Computed values

GGA-PBEsol gives AgLi3Sr3BaAs4 in Cm (remark: doubtful) an average electronic part of the relative permittivity of 10.28 and an orientationally averaged refractive index in the long-wavelength limit of 3.207.
PET-OMat-S+D3(BJ) (machine-learned potential) gives CaSr3Se4 in Cmmm a K_0 of 45 GPa.
r²SCAN gives NiLaSb in F-43m (remark: without LO-TO splitting) a top zone-centre optical mode of 162 1/cm.
HSE06 gives BaCaMg in I4mm (on the lattice of BaCaZn) an average DOS within approximately ±0.2 eV of the Fermi level of 0.935 states/eV per atom and an average electron speed at the Fermi level of 3.369 10⁵ m/s.
PET-OMAD-S (machine-learned potential) predicts that Ga3InP3Sb in R3m (in the InAl3P3Sb lattice) (remark: without LO-TO splitting) has a top zone-centre optical mode of 349 1/cm.
r²SCAN gives RuLa3Sb in Pm-3m (remark: doubtful; without LO-TO splitting) a top zone-centre optical mode of 127 1/cm.
optPBE-vdW gives VHf2NbC4 in Cmmm an average DOS within approximately ±0.2 eV of the Fermi level of 0.416 states/eV per atom.
GGA-PBEsol gives SnInNi in I4/mmm (in the NiAuSn lattice) a lowest Γ-point phonon frequency excluding acoustic modes (imaginary reported as negative) of 76.72 1/cm.
TM gives MgMoS4 in P2/c a heat of formation of -0.66 eV/atom.
mBEEF predicts that BaSr5O6 in P-62m has a hole effective mass (harmonic mean over directions) of 0.940 m0 and an energy of mixing ΔE_mix (reference states: BaO and SrO, both in space group P63/mmc) of 10.52 meV atom⁻¹.
MACE-MPA-0 (machine-learned potential) predicts that In2Al3AsBi4 in R3m has a mean atomic volume of 33.4 A^3/atom.
GGA-PBEsol gives Li2HgSnSSe3 in Cm a theoretical direct gap E_g,dir of 0.886 eV.
GGA-PBEsol predicts that Li2ZnSiSe2S2 in C2 has a theoretical direct gap E_g,dir of 3.010 eV.
SevenNet-0 (machine-learned potential) predicts that KAgTe in P63/mmc has a K_0 of 20 GPa.
GGA-PBEsol gives LuBaO6Br in P312 a conduction-band effective mass of 0.63 m0.
r2SCAN+D3(BJ) gives Hf3S4Te2 in C2/m (remark: without LO-TO splitting) a top zone-centre optical mode of 324 1/cm.
PET-MAD-S 1.6 (machine-learned potential) gives SnSi7 in P-43m a mixing energy relative to Si and Sn in the Fd-3m structure of 81.92 meV atom⁻¹.
GGA-PBEsol gives Fr2KYBr6 in Fm-3m a Hill shear modulus of 4.86 GPa, a polycrystalline Young's modulus (Hill) of 13.18 GPa, an elastic stiffness c11 of 37.15 GPa, an elastic stiffness c12 of 4.36 GPa and an elastic stiffness c44 of 1.46 GPa.
r²SCAN gives Be4SO3 in P-43m (remark: doubtful) a hole effective mass (harmonic mean over directions) of 0.692 m0.
TPSS predicts that Au4MnSc in P4/mmm has an average DOS within approximately ±0.4 eV of the Fermi level of 0.364 states/eV per atom, a spin polarisation near the Fermi level of 1.74 % and a maximum spin magnetic moment on a single atom of 3.970 Bohr magnetons.
HSE06 gives Ga3AlZn4La2 in C222 a heat of formation of -0.53 eV/atom.
HSE06 predicts that ZnMn3C in Pm-3m has a theoretical energy gap of 0.00 eV.
r2SCAN+D3(BJ)-ATM predicts that Ga2CuLiSe3S in Cm has a conduction-band effective mass of 0.17 m0.
LDA gives InCsI2 in R-3m a heat of formation of -1.26 eV/atom.